DFT results

compound  space group  case  method  remark  result
Al/F co-substituted anatase TiO2 with 1 Al on the Ti sublattice and 1 F on the O sublattice per 8 f.u.  -  lowest-energy arrangement identified, unstressed, Cm, a ≤ b in the ideal anatase setting  PBEsol  not checked against measurements; includes local shifts around the defects  mean polar displacement Δ_Ti along a 0.018 Å; mean Ti polar displacement along the b axis 0.000 Å; site-averaged Ti polar displacement δc 0.050 Å; formal-charge ionic polarization 7.7 μC/cm2
clean RuAl(110) with adsorbed CF3  -  coverage 1.00 per nm², reacted: split into CF (on Ru) and 2 × F (on Al and Ru), 2 C-F bonds opened  vdW-DF2  the same calculation in r2SCAN+rVV10 missed its lab check; other products may be lower  reaction energy for chemisorption from the gas, with reaction at the surface (negative = exothermic) -4.37 eV
amorphous Al2O3 with 7.2 OH per nm²  -  reaction O-H* + MoCp2H2 → O-MoH2(C5H5)* + CpH (MoCp2H2 = bis(cyclopentadienyl)dihydridomolybdenum) at a full inhibitor layer of acetylacetone (enol) (bound by Hacac + OH* → C5H7O2* + H2O; 3.6 per nm²), less one molecule per cell,, 1.11 nm² cell  r2SCAN+rVV10  an unconfirmed saddle; one patch of a glass that a learned potential made; the slab has a lower form  d(H–C) of the reacting pair at the TS 1.28 Å; d(Mo–O) of the reacting pair at the TS 1.97 Å; d(O–H) of the reacting pair at the TS 1.33 Å; TS Mo–C distance (reacting, shortest of 5) 2.34 Å; reacting molybdenum–carbon distance at the transition state, longest of 5 3.43 Å
zinc-blende AlP  F-43m  interstitial Si, charge +2, no free-carrier scattering, 1e20 defects/cm³  PBEsol (partly with r2SCAN force constants) + T-matrix and Boltzmann transport  the same calculation in r2SCAN missed its lab check on dopants that give free carriers; the defect's scattering is probably a little low  mean phonon-defect scattering rate τ⁻¹ at a frequency of 1 THz 0.62 ns⁻¹; mean phonon-defect scattering rate τ⁻¹ at a frequency of 1.5 THz 13 ns⁻¹; mean phonon-defect scattering rate τ⁻¹ at a frequency of 2 THz 420 ns⁻¹; mean phonon-defect scattering rate τ⁻¹ at a frequency of 3 THz 79 ns⁻¹; mean phonon-defect scattering rate τ⁻¹ at a frequency of 4 THz 110 ns⁻¹; mean phonon-defect scattering rate τ⁻¹ at a frequency of 6 THz 150 ns⁻¹